Computed values

Compound & Space group & Case & Functional & Remark & Result \\
\hline
free pair of neutral helium and tantalum atoms & - & lowest-energy electronic state found & scalar-relativistic r2SCAN & - & highest occupied molecular orbital (HOMO) energy at r = 0.35 Å -4.11 eV; highest occupied molecular orbital (HOMO) energy at r = 0.4 Å -3.80 eV; highest occupied molecular orbital (HOMO) energy at r = 0.45 Å -4.99 eV; highest occupied molecular orbital (HOMO) energy at r = 0.5 Å -5.03 eV; highest occupied molecular orbital (HOMO) energy at r = 0.6 Å -4.71 eV; highest occupied molecular orbital (HOMO) energy at r = 0.7 Å -4.40 eV \\
the product complex of the gas-phase oxygen transfer CrO2Cl2 + CO → CrOCl2 + CO2 & - & singlet & PW6B95-D3(BJ)//ωB97X-D3(BJ) & not checked against measurements; spin-contaminated & H(298 K) − ΣH(free reactants, 298 K) -199.3 kJ mol⁻¹ \\
gaseous IrCl3(OH) & - & name: trichloro(hydroxo)iridium & ωB97X-D3(BJ) & - & shortest center-to-ligand Ir-Cl distance 2.200 Å; longest center-to-ligand Ir–Cl distance 2.237 Å; distance between Ir and O 1.885 Å; minimum Cl-Ir-Cl angle 91 deg; largest Cl–Ir–Cl bond angle 175 deg; smallest Cl–Ir–O bond angle 87 deg \\
aqueous-phase Si–N bond cleavage by H2O in the silicon nitride model cluster Si(NHSiH3)3-NH2 & - & neat H₂O, associative path, 3 added explicit H₂O & ωB97M-V/SMD//B3LYP-D4 & this method missed its lab check; ωB97M-V's Si-N barriers are far below those from measured etch rates & electronic part (gas phase) of the Gibbs activation barrier at 25 °C 31.7 kJ mol⁻¹; continuum solvation correction ΔΔG_solv to the free-energy barrier at 25 °C 0.6 kJ mol⁻¹; contribution of the zero-point energy change to the free energy of activation at 25 °C 8.4 kJ mol⁻¹; thermal enthalpy contribution to the Gibbs free energy of activation at 25 °C -3.1 kJ mol⁻¹; activation entropy term −TΔS‡ at 25 °C 51.5 kJ mol⁻¹ \\
titanium disilicide & Fddd & C substitutional on Si, a < b < c & LAK + defect scattering theory & not checked against measurements; another form has nearly the same energy & orientationally averaged specific residual resistivity (dilute limit) 7.72 μΩ cm per at.% \\
low-density amorphous InGaZnO4 (5.24 g/cm³) & - & O atom (bonded to 2 In and 1 Zn at 1.94 to 2.23 Å), non-defective cell, melt-quench realization 4 & HSE06 on r2SCAN geometries & such values missed their lab check; a learned potential made the glass & C_Q (e²qQ/h) of ¹⁷O 4.71 MHz \\
an isolated pair of neutral O and Co atoms & - & lowest electronic state found & scalar-relativistic r2SCAN & - & highest occupied molecular orbital (HOMO) energy at r = 0.9 Å -4.64 eV; highest occupied molecular orbital (HOMO) energy at r = 1 Å -4.71 eV; highest occupied molecular orbital (HOMO) energy at r = 1.1 Å -4.96 eV; highest occupied molecular orbital (HOMO) energy at r = 1.2 Å -4.83 eV; highest occupied molecular orbital (HOMO) energy at r = 1.3 Å -4.73 eV; highest occupied molecular orbital (HOMO) energy at r = 1.4 Å -5.32 eV \\
Si(nPr)(OMe)3 adsorbed on β-Si3N4(0001) with 6.0 NH2 and 6.0 NH per nm² & - & intact molecule, surface coverage 0.67 nm^-2 & r2SCAN+rVV10 & - & closest H···O hydrogen-bonding contact, surface N-H as donor 2.12 Å \\
aqueous cleavage of the P-O bond of PO(OH)2-OSi(OH)3 (a cluster model of phosphosilicate glass) by HF with H3O⁺ & - & associative reaction path, 1 M etchant as a preformed complex, 3 added explicit waters & r2SCAN-D4/SMD//B3LYP-D4 & this method missed its lab check & ΔG(separated reactants → reactant complex) at 25 °C 2.0 kJ mol⁻¹; ΔG‡(TS1) vs. separated reactants (P–F formation + H transfer, 25 °C) 76.0 kJ mol⁻¹; Gibbs free energy of the first intermediate (adduct) relative to the separated reactants at 25 °C 50.6 kJ mol⁻¹; Gibbs free energy change from the isolated reactants to the second transition state (hydrogen transfer) at 25 °C 75.3 kJ mol⁻¹; G_rel of intermediate 2 (adduct, 25 °C, reference: reactants at infinite separation) 75.5 kJ mol⁻¹; ΔG(isolated reactants → TS3) at 25 °C with P-O bond breaking and H transfer in TS3 87.0 kJ mol⁻¹ \\
a-In-Zn-O (cation ratio In:Zn = 5:1) & - & O atom (bonded to 3 In and 1 Zn; 3.91 Å from the defect) at interstitial H (charge -1; as H on metal; nearest metals In at 1.8 Å, In at 2.6 Å, In at 2.7 Å, In at 3.0 Å and In at 3.1 Å) & r2SCAN & not checked against measurements; a learned potential made the glass; usually not the lowest form at this charge; without the cell's charged background, about 0.2 eV higher per unit of positive charge; with the core hole its sign may differ & initial-state oxygen 1s core-electron binding energy minus its mean value in the film without defects 0.13 eV; initial-state ΔBE(O 1s) vs. the same atom without the defect -0.08 eV \\
4H-carborundum & - & vacancy-H pair (Vac(Si)–H(i)), 4H polytype, charge -1, C3v symmetry, local vibrational mode: the 2nd highest of 3, a bend or wag of H across its bond to C, 2-fold degenerate & HSE06 at r2SCAN's lattice & the ground state's spin is unsure & harmonic vibrational frequency 1041 cm⁻¹ \\
amorphous HfO2 with 6.7 OH per nm² & - & (cyclopentadienyl)tris(dimethylamido)hafnium adsorbed on a full inhibitor layer of (dimethylamino)trimethylsilane (bound by SiMe3(NMe2) + H* → SiC3H9* + C2H7N; 2.5 per nm²), less one molecule per cell,, 1.19 nm² cell & ωB97M-V//r2SCAN+rVV10 & not checked against measurements; one patch of a glass that a learned potential made & adsorption energy for molecular (undissociated) adsorption, negative if favorable -1.29 eV \\
the reaction CH2C* → CH2* + C* on Mo(321) & - & - & harmonic transition-state theory on rev-vdW-DF2 & this method missed its lab check on barriers & log₁₀ of the forward rate constant kf (s⁻¹) at 200 °C 2.0; log₁₀ of the forward rate constant kf (s⁻¹) at 300 °C 4.0; log₁₀ of the forward rate constant kf (s⁻¹) at 400 °C 5.5; lg(k_rev/s⁻¹) at 300 °C, site-normalised, unit coverages 4.9 \\
a-In-Zn-O (cation ratio In:Zn = 1:3) & - & In atom (bonded to 5 O; 3.42 Å from the defect) at interstitial H (charge -1; as H on metal; nearest metals Zn at 1.6 Å, Zn at 1.8 Å, Zn at 1.8 Å, Zn at 2.5 Å and Zn at 3.3 Å) & LAK on r2SCAN geometries & such values missed their lab check, which had only other elements; a learned potential made the glass; usually not the lowest form at this charge; the sign means little, as η is near 1 & ¹¹⁵In quadrupolar coupling constant C_Q -255 MHz \\
Ge(111) surface covered with adsorbed hydrogen & - & reaction SiH2Cl2(g) + H* → SiHCl2* + H2(g) (exchange with a surface group; the two bonds swap partners) at a surface Ge atom, in-plane supercell area 1.25 nm² & transition-state theory on ωB97M-V//r2SCAN+rVV10 with a CCSD(T) cluster correction & not checked against measurements & base-10 logarithm of the per-site rate (s⁻¹, per free site) of barrier crossing from the gas at 1 Torr and 300 °C -18.6; base-10 logarithm of the per-site rate (s⁻¹, per free site) of barrier crossing from the gas at 1 Torr and 400 °C -15.5; base-10 logarithm of the per-site rate (s⁻¹, per free site) of barrier crossing from the gas at 1 Torr and 500 °C -13.2; base-10 logarithm of the rate constant (s⁻¹) at 300 °C, with the adsorbed state as the initial state -9.8; base-10 logarithm of the rate constant (s⁻¹) at 400 °C, with the adsorbed state as the initial state -6.5; base-10 logarithm of the rate constant (s⁻¹) at 500 °C, with the adsorbed state as the initial state -4.0 \\
cubic diindium trioxide & - & Ni substitutional on In, 8a site, CN = 6 (O), d_avg = 2.18 Å & r2SCAN with HSE06 band edges & less sure for a partly filled d or f shell; the host's gap may be too narrow; this method missed its lab check & donor level (+/0) above Ev 1.70 eV; donor level (+/0) below Ec 0.91 eV; acceptor level (0/-) above Ev 2.06 eV; acceptor level (0/-) below Ec 0.55 eV \\